* transition state of the gas-phase protolysis Ti(CH3)2Cp2 + N2H4 → Ti(NH2NH)(CH3)2Cp + CpH, singlet path: ωB97X-D3(BJ) distance between the Ti and C atoms of the bond being broken 3.81 Å, bond order (Mayer) of the Ti–C bond undergoing cleavage 0.12, distance between the H and N atoms of the bond being broken 1.30 Å, bond order (Mayer) of the H–N bond undergoing cleavage 0.38, forming Ti–N bond length 2.02 Å, Mayer bond index for the forming Ti-N bond 1.17
* bare NiO(100), reaction NiCl2(NH3)* + 2 H* (on O) → Ni vacancy holding 2 H + NiCl2(NH3)(g) at a top Ni atom (originally bonded to 5 O), 1.38 nm² cell: ωB97M-V//r2SCAN+rVV10 (remark: not checked against measurements) desorption energy of the volatile etch product 2.86 eV
* clean (0001)-oriented α-Al2O3 surface, surface Al atom (bonded to 3 O, and to O of the adsorbate; 0.3 Å above the adsorbate-free surface's top heavy atom) beside intact adsorbed WOCl4, coverage 0.73 per nm²: r2SCAN on r2SCAN+rVV10 geometries (remark: partly dissociated, with a bond stretched by over 18%; at best metastable, as a reacted form is lower; a bond of the surface opens) atoms-in-molecules (AIM) charge on Al in the ground state 2.48 e, Bader charge of Al with the core hole (hole charge included) 2.97 e
* amorphous oxide of Ga and Zn in the atomic ratio 1:5, Zn atom (bonded to 4 O; 3.99 Å from the defect) at an O vacancy holding one H (charge -1; as H on metal; the missing O was bonded to 1 Ga and 3 Zn; nearest metals Zn at 1.6 Å, Zn at 2.2 Å, Zn at 2.2 Å, Ga at 2.3 Å and Zn at 3.3 Å): DFT-r2SCAN (remark: not checked against measurements; a learned potential made the glass; it may ionize in a larger cell; metals trap two of the electrons, and in HSE06 such forms are almost never as stable as charge +1; without the cell's charged background, about 0.2 eV higher per unit of positive charge; with the core hole its sign may differ) initial-state zinc 1s core-electron binding energy minus its mean value in the film without defects -0.14 eV, Zn 1s BE shift (initial state only, same atom, defective minus pristine) 0.10 eV
* OH-terminated amorphous InGaZnO4 (6.9 OH nm⁻²), N atom (in C5H14NOSn; bonded to 2 C and Sn, and to Ga of the surface) of the adsorbed product of the step O-Sn(iPr)(NMe2)2* + H2O → O-Sn(iPr)(NMe2)(OH)* + HNMe2 (earlier: Sn(iPr)(NMe2)3 binds at O-H and loses NMe2 as HNMe2), coverage 0.86 per nm²: r2SCAN ΔSCF on r2SCAN+rVV10 geometries (remark: not checked against measurements; one small patch, and a learned potential made the glass; the surface is metastable, as it has a lower form; the product may have lower forms) core-level N 1s binding-energy shift (relative to N bonded to 2 C and Sn in gaseous Sn(iPr)(NMe2)3) 0.59 eV, initial-state part of the N 1s shift (relative to N bonded to 2 C and Sn in gaseous Sn(iPr)(NMe2)3) 1.58 eV, final-state (screening) part of the N 1s shift (relative to N bonded to 2 C and Sn in gaseous Sn(iPr)(NMe2)3) -0.99 eV
* clean 2×1-reconstructed Si(001) surface, band of the bend of GeH bonded to Ge and two Si (2 modes per cell) at the reacting site after the step Ge2H6(g) → Ge2H5* + H* (at the two atoms of one dimer (bare Ge and bare Ge)), 2.4 nm² cell: r2SCAN+rVV10 (remark: the product may have lower forms) ω_harm (intensity-weighted mean) 563 cm-1, harmonic frequency with H replaced by D 402 cm-1
* N out-diffusion at Al-terminated Al3Ti(110), 1.4 N atoms/nm², from its most stable site up to 2.15 Å deep to that on the surface: RPBE + harmonic transition-state theory on rescaled rev-vdW-DF2 geometries and vibrations (remark: not checked against measurements) lg(k/s⁻¹) at 200 °C 2.9, lg(k/s⁻¹) at 300 °C 4.6, lg(k/s⁻¹) at 400 °C 5.8
* GeSe in non-crystalline form, reaction Ge-Ge + HF → Ge-F + H-Ge of one molecule with one Ge-Ge bond, mean over 3 typical bonds: r2SCAN+rVV10 (remark: barely checked against measurements; a learned potential made the glass; probably about 0.2 eV too low, to judge by coupled cluster on molecules; many such bonds gave no path) barrier height ΔE‡ relative to the infinitely separated molecule and glass 1.45 eV, barrier to reaction from the molecule's energetically most favourable state beside the bond 1.63 eV